With DFT-PBEsol, we obtain for Sr2ScNbO6 (010) (space group P21/c) (film thickness 5.7 Å) a surface energy of 1.10 J/m².
With r2SCAN+SOC, we obtain for Ba4Sr3Ca2 (010) (space group C2/m) (film thickness 10.0 Å) (remark: doubtful: it includes the strain energy of another functional's geometry) a surface energy of 0.37 J/m².
With DFT-PBEsol, we obtain for InGa2N2As (11-20) (space group P3m1) (film thickness 3.6 Å) a surface energy of 0.52 J/m².
Calculations on VCr2Mn (100) (space group I4/mmm) (film thickness 4.0 Å) with DFT-r2SCAN (remark: doubtful: it includes the strain energy of another functional's geometry) yield a surface energy of 3.25 J/m².
Calculations on the (100) surface of TbNiSb2 (space group P4/nmm) (8.6 Å film) with MACE-MPA-0 (machine-learned potential) yield a surface energy of 0.72 J/m².
Calculations on the (101) surface of Ti3Mo2Zn (space group P4/mmm) (9.0 Å film) with r2SCAN+SOC (remark: doubtful: it includes the strain energy of another functional's geometry) yield a surface energy of 2.37 J/m².
With DFT-HSE06, we obtain for ordered CdS0.6Te0.4 (11-20) (space group R3m) (film thickness 4.3 Å) a surface energy of 0.20 J/m².
With DFT-HSE06, we obtain for Sn4Bi2P (10-11) (space group R-3m) (film thickness 3.7 Å) (remark: doubtful: it includes the strain energy of another functional's geometry) a surface energy of 0.46 J/m².
Calculations on the (101) surface of BaFe2Si2 (space group I4/mmm) (7.6 Å film) with DFT-PBEsol yield a surface energy of 1.17 J/m².
With SG4, we obtain for K2NiF4-type Ca2SiO4 (100) (space group I4/mmm) (film thickness 8.9 Å) a surface energy of 1.24 J/m².
Calculations on Sc4Ru3Si (110) (space group P4/mmm) (film thickness 4.6 Å) with optB88-vdW (remark: doubtful: it includes the strain energy of another functional's geometry) yield a surface energy of 1.81 J/m².
With r2SCAN+SOC, we obtain for AuGeP2 (110) (space group I-42d) (film thickness 5.9 Å) (remark: doubtful: it includes the strain energy of another functional's geometry) a surface energy of 0.79 J/m².
With DFT-PBEsol, we obtain for BaIr2GaSn (100) (space group P4/nmm) (film thickness 8.9 Å) a surface energy of 1.05 J/m².
With DFT-HSE06, we obtain for the (010) surface of WMo (space group Amm2) (6.7 Å film) (remark: doubtful: it includes the strain energy of another functional's geometry) a surface energy of 3.63 J/m².
Calculations on the (100) surface of HfTiSi4 (space group Pmma) (9.0 Å film) with DFT-HSE06 (remark: doubtful: it includes the strain energy of another functional's geometry) yield a surface energy of 1.66 J/m².
With WC, we obtain for Au3In5Sb (010) (space group Imm2) (film thickness 13.9 Å) (remark: doubtful: it includes the strain energy of another functional's geometry) a surface energy of 0.70 J/m².
Calculations on NaCaClBr2 (100) (space group Cmcm) (film thickness 6.2 Å) with WC (remark: doubtful: it includes the strain energy of another functional's geometry) yield a surface energy of 0.36 J/m².
With DFT-r2SCAN, we obtain for the (010) surface of TaNbNi (space group Fddd) (6.3 Å film) a surface energy of 2.73 J/m².
Calculations on La3Cu2Sn2 (100) (space group Immm) (film thickness 8.8 Å) with DFT-HSE06 (remark: doubtful: it includes the strain energy of another functional's geometry) yield a surface energy of 1.06 J/m².
With PET-OMAD-S (machine-learned potential), we obtain for Tl2WBr6 (101) (space group I4/m) (film thickness 17.6 Å) a surface energy of 0.07 J/m².
With r2SCAN+SOC, we obtain for Nb2Si (100) (space group I4/mcm) (film thickness 6.1 Å) a surface energy of 3.17 J/m².
Calculations on the (010) surface of CsPdBr3 (space group C2/m) (10.7 Å film) with PET-OMat-S (machine-learned potential) yield a surface energy of 0.03 J/m².
Calculations on ordered Hg0.5Zn0.5O (110) (space group I-42d) (film thickness 7.0 Å) with PBEsol+D3(BJ) yield a surface energy of 1.16 J/m².
Calculations on AlB2PAs2 (100) (space group Imm2) (film thickness 5.3 Å) with DFT (LDA) (remark: doubtful: it includes the strain energy of another functional's geometry) yield a surface energy of 1.33 J/m².